crystal  case  method  remark  quadrupole coupling C_Q of ⁶⁷Zn [MHz]  field-gradient asymmetry η
low-density a-InGaZnO4 (ρ = 4.75 g/cm³)  Zn atom (bonded to 4 O; to 3 O without the defect; 3.87 Å from the defect) at an O vacancy (charge +2; the missing O was bonded to 3 In; nearest metals In at 2.3 Å, In at 2.5 Å, In at 2.7 Å, Ga at 3.2 Å and Ga at 3.6 Å)  r2SCAN  such values missed their lab check; a learned potential made the glass  -28.8  0.58